Computed values

cubic RhRuP (#216) / r²SCAN / plasma energy 7.48 eV / root mean square (RMS) electron velocity on the Fermi surface 5.66 ×10⁵ m/s / bulk resistivity × electron mean free path 5.72 ×10⁻¹⁶ Ω m²